DFT results

Compound & Space group & Method & Result \\
\hline
Mg3Hf2TaN6 & C2/m, no. 12 & DFT (r2SCAN) & width of the photon-energy range with hyperbolic dispersion 0.22 eV; interband ε2 averaged over 800–2500 nm 1.3 \\
PdSnAs & F-43m, no. 216 & DFT (r2SCAN) & theoretical electronic band gap 0.00 eV \\
La2AuGa & P4/mmm, no. 123 & DFT (r2SCAN) & 4s orbital population per Ga atom (occupied states) 1.2; occupied Ga 4s band center relative to the Fermi level -5.89 eV; 4p orbital population per Ga atom (occupied states) 2.0; occupied Ga 4p band center relative to the Fermi level -1.38 eV \\
Ti5C4O & R-3m, no. 166 & DFT (r2SCAN) & elastic stiffness constant C11 496 GPa; elastic stiffness constant C12 119 GPa; elastic stiffness constant C13 134 GPa; elastic stiffness constant C33 463 GPa; elastic stiffness constant C44 156 GPa; elastic stiffness constant C14 -3.3 GPa \\